Calculated properties

r2SCAN+U gives Ag3MnCl6 (P2_1/c, #14) a calculated band gap of 0.00 eV.
DFT-HSE06 gives SrCu2GaS4 (I-42m, #121) a calculated band gap of 0.00 eV.
DFT-HSE06 gives K2Cr2VS6 (C2/m, #12) a calculated band gap of 0.91 eV.
DFT-HSE06 gives AgBi2S3Cl (P2_1/m, #11) a calculated band gap of 1.45 eV.